compound & symmetry & method & result \\
\hline
FeWN2 & P63/mmc, #194 & r²SCAN & ρ 11.35 g/cm3; energy above the convex hull of competing phases 78 meV atom⁻¹; cohesive energy of the solid 5.88 eV atom⁻¹; density of states at the Fermi energy 0.22 per eV per atom \\
Ba7Cu8HgSi16O48 & C2, #5 & HSE06 & ρ 4.32 g/cm3 \\
Ti7C6 & R-3m, #166 & r²SCAN & ρ 4.77 g/cm3; energy above the convex hull of competing phases 69 meV atom⁻¹; cohesive energy of the solid 6.95 eV atom⁻¹; density of states at the Fermi energy 0.20 per eV per atom \\
InBi3 & I-42d & r²SCAN+rVV10 & ρ 9.82 g/cm3; energy above the convex hull of competing phases 124 meV atom⁻¹; cohesive energy of the solid 2.45 eV atom⁻¹; density of states at the Fermi energy 0.62 per eV per atom \\
Ta2W2O11 & R-3m & r²SCAN+rVV10 & ρ 6.53 g/cm3; energy above the convex hull of competing phases 60 meV atom⁻¹; cohesive energy of the solid 6.93 eV atom⁻¹ \\
KCuThS3 & Cmcm, #63 & r²SCAN & ρ 4.75 g/cm3; energy above the convex hull of competing phases -28 meV atom⁻¹; cohesive energy of the solid 4.95 eV atom⁻¹ \\
Cs2NaTaTe4 & Fddd, #70 & r²SCAN+rVV10 & ρ 4.67 g/cm3; energy above the convex hull of competing phases 28 meV atom⁻¹; cohesive energy of the solid 3.57 eV atom⁻¹ \\
Ba5IrO8 & P-1, #2 & r²SCAN & ρ 6.41 g/cm3; cohesive energy of the solid 5.22 eV atom⁻¹ \\
BeAl7Ta16O48 & Cmmm, #65 & r²SCAN & ρ 8.36 g/cm3; energy above the convex hull of competing phases 51 meV atom⁻¹; cohesive energy of the solid 7.11 eV atom⁻¹ \\
Ba2ZnNiO5 & Amm2 & r²SCAN+U & ρ 6.03 g/cm3; energy above the convex hull of competing phases 72 meV atom⁻¹ \\
CrSb2O6 & P-3, #147 & r²SCAN+U & ρ 6.20 g/cm3; energy above the convex hull of competing phases 98 meV atom⁻¹ \\
NaLi2Mg6Ga3Te12 & I-42m, #121 & r²SCAN+rVV10 & ρ 4.12 g/cm3; energy above the convex hull of competing phases 22 meV atom⁻¹; cohesive energy of the solid 3.12 eV atom⁻¹ \\
Y2ThNi2 & C2/m, #12 & r²SCAN & ρ 7.69 g/cm3; energy above the convex hull of competing phases 9 meV atom⁻¹; cohesive energy of the solid 5.01 eV atom⁻¹; density of states at the Fermi energy 0.77 per eV per atom \\
Hg10GeTcTe4S8 & P1 & r²SCAN+rVV10 & ρ 7.51 g/cm3; energy above the convex hull of competing phases 186 meV atom⁻¹; cohesive energy of the solid 2.29 eV atom⁻¹ \\
SrNiO2 & Pmmm & r²SCAN+U & ρ 5.50 g/cm3; energy above the convex hull of competing phases 154 meV atom⁻¹ \\
Ca19Pb3HgSn6As8Se16 & R-3m, #166 & r²SCAN+rVV10 & ρ 4.85 g/cm3; cohesive energy of the solid 4.22 eV atom⁻¹ \\